Computed values

| formula | system | method | remark | Al 2p3/2 binding energy (referenced to the vacuum level of the adsorbate-free surface, calibrated to one measured line) [eV] |
|---|---|---|---|---|
| hydroxylated α-Al$_2$O$_3$(0001) slab carrying 15.3 bridging OH groups per square nanometer of surface | Al atom (in C2H5Al; bonded to C, and to 3 O of the surface) of the adsorbed product of the step O-H* + O-AlEt2* → (O)2AlEt* + C2H6 (earlier: AlEt3 monomer binds at O-H and loses Et as C2H6), 0.73 nm⁻² coverage | r2SCAN ΔSCF on r2SCAN+rVV10 geometries | its lab check passed, but had no case like this; its calibration, in a metal, may not carry over; the product may have lower forms | 77.30 |